DFT results

We ran vdW-DF on a freestanding sheet of rhombohedral WS$_2$ (4-layer stack) and found that its cleavage energy E$_{cl}$ is 0.36 J/m².
We ran PBE+D3(BJ) on a freestanding sheet of ZnSn$_3$O$_4$ [Pmm2] (2-layer stack) and found that its cleavage energy E$_{cl}$ is 0.45 J/m².
We ran rev-vdW-DF2 on a nanosheet of tetragonal SnBaF₄ (2 layers thick) and found that its cleavage energy E$_{cl}$ is 0.23 J/m².
When a freestanding sheet of graphite (C) [P6$_3$/mmc] (2-layer stack) is calculated with vdW-DF2, the cleavage energy E$_{cl}$ is 0.43 J/m².